Simulation summary

PET-OMat-S (machine-learned potential) run on Ba₂LaNbO₆ (space group Fm3̄m, cubic) finished: polycrystalline longitudinal sound velocity = 5.489 km s⁻¹, vt (polycrystal) = 2.716 km s⁻¹, Debye characteristic temperature from elastic data = 353.6 K
PBEsol0 run on Si3GeP4SeO (space group P1) finished: theoretical band gap = 2.08 eV
GW (G0W0 from PBE) run on RbF (space group F-43m) finished: theoretical band gap = 8.01 eV [experiment: RbF (Fm-3m): band gap 10.4 eV]
DFT-PBEsol run on antimony sulfide, 2D sheet, +1.6% uniaxial strain along a shortest lattice vector, other dimensions held finished: theoretical band gap = 0.54 eV
DFT-r2SCAN run on MgHfO3 (space group R-3) (remark: doubtful: it includes the strain energy of another functional's geometry) finished: heat of formation = -3.51 eV/atom
DFT-PBE run on TiCoGe (space group P6̄2m, hexagonal), +1.5% biaxial strain in the (0001) plane, other dimensions held (remark: doubtful: the average over energy may be far from the value at the Fermi level itself, and can even change the other way) finished: density of states within about 0.2 eV of the Fermi energy = 0.826 states/eV per atom, spin polarization near EF = 14.73 %
DFT-r2SCAN run on RuCoSi₄ (space group P4/mmm, tetragonal), at 8 GPa finished: density of states within about 0.2 eV of the Fermi energy = 0.335 states/eV per atom
DFT-PBEsol run on SrZrNi₄P₄ (space group C2/m, monoclinic), at 6 GPa finished: longest Ni–neighbour distance in the first coordination sphere = 2.314 Å, relative volume change = -3.460 %
r²SCAN+rVV10 run on ordered Sn₀.₁₂₅Si₀.₃₇₅Ge₀.₅ (space group P3m1, trigonal) (remark: doubtful: it includes the strain energy of another functional's geometry) finished: heat of formation = 0.08 eV/atom
DFT-PBEsol run on HfTiSe2Te2, sheet (remark: doubtful) finished: density of states within about 0.2 eV of the Fermi energy = 0.272 states/eV per atom
PBE0@PBE run on potassium hexabromoselenate (space group Fm3̄m, cubic), +1% biaxial strain in the (001) plane finished: theoretical band gap = 3.08 eV
DFT-r2SCAN run on NbTa5IrPt (space group Pmm2), +2% biaxial strain in the (100) plane, other dimensions held finished: density of states within about 0.2 eV of the Fermi energy = 0.726 states/eV per atom, strain energy = 24.30 meV per atom, direction-averaged in-plane stress σip (positive for tension) = 10.91 GPa
PBE+D3(BJ) run on Nb₃VSe₈ (space group P3m1, trigonal) finished: heat of formation = -0.81 eV/atom
DFT (LDA) run on TiSi7C8 (space group P3m1), -3% biaxial strain in the (0001) plane finished: volume per atom = 10.0 Å³/atom
PET-MAD-S 1.6 (machine-learned potential) run on AgY₂Zn₈In (space group Pmmm, orthorhombic) (remark: without LO-TO splitting) finished: ω_max(Γ) = 219 cm⁻¹
GW (G0W0 from PBE) run on tausonite (STO) finished: theoretical band gap = 3.36 eV [experiment: band gap 3.25 eV (cubic perovskite)]
DFT-PBEsol run on PdNiGe₂ (space group Pmc2₁, orthorhombic) finished: density of states within about 0.2 eV of the Fermi energy = 0.302 states/eV per atom
DFT-PBE run on TiNiSi₂ (space group P4/mmm, tetragonal) finished: heat of formation = -0.51 eV/atom
DFT (LDA) run on AgTe3 (space group Im-3m) (remark: doubtful) finished: density of states within about 0.2 eV of the Fermi energy = 0.383 states/eV per atom, avg. Fermi velocity vF = 8.461 10⁵ m/s
MACE-MPA-0 (machine-learned potential) run on Cu₄SiP₁₀ (space group R3m, rhombohedral) finished: volume per atom = 16.8 Å³/atom
HSE06@PBE run on Li₂TaNbO₆ (space group R3̄, rhombohedral) finished: theoretical band gap = 4.72 eV
DFT-PBEsol run on Sn₂CGe (space group P4̄m2, tetragonal) finished: lattice parameter along the a axis = 3.906 Å, c = 5.673 Å, ρ_calc = 6.177 g cm⁻³, nearest-neighbor distance averaged over all atoms = 2.350 Å, minimum first-shell distance around Ge = 2.566 Å, longest Ge–neighbour distance in the first coordination sphere = 2.566 Å
DFT-PBE run on B₆N₅P (space group Cm, monoclinic) finished: mh* (harmonic average over directions) = 0.343 mₑ
PET-MAD-S 1.6 (machine-learned potential) run on WIr3O8 (space group C2/m) finished: bulk modulus B0 = 234 GPa
PBE+D3(BJ) run on germanium diselenide (space group P3₂21, trigonal) finished: volume per atom = 26.1 Å³/atom
optB88-vdW run on PtSeTe (space group P3m1, trigonal) finished: volume per atom = 24.2 Å³/atom
DFT-PBE run on Sr₂ZrTiO₆ (space group Amm2, orthorhombic), on the lattice of Ba2ZrTiO6 finished: theoretical minimum direct band gap = 3.227 eV
PET-OMat-S (machine-learned potential) run on Sb2S2Te (space group I4/mmm) finished: lowest zone-center optical phonon frequency (negative if imaginary) = -72.57 cm⁻¹
PBEsol+D3(BJ) run on Sn₃SiGe₅C₉ (space group P31m, trigonal), -2% biaxial strain in the (0001) plane finished: theoretical band gap = 0.92 eV
DFT-PBEsol run on ordered Sn₀.₂₅Si₀.₇₅O₂ (space group C2/m, monoclinic) finished: theoretical band gap = 3.02 eV
DFT-PBEsol run on In₂ScSbSe₂Te₄, 2D sheet (remark: doubtful) finished: ionisation energy = 5.40 eV
DFT (LDA) run on lead(II) selenide, 2D sheet finished: lowest zone-center optical phonon frequency (negative if imaginary) = 37.70 cm⁻¹